Calculated properties

Calculations on Ga3AlN4 [Amm2] (ε_[010] = +1%, uniaxial) with DFT-PBEsol yield an atomic volume of 11 A^3/atom. Calculations on Ti4Ni3P8 [P-4m2] ((001) in-plane biaxial strain of -1.6%) with PET-OMat-S (machine-learned potential) yield an atomic volume of 13 A^3/atom.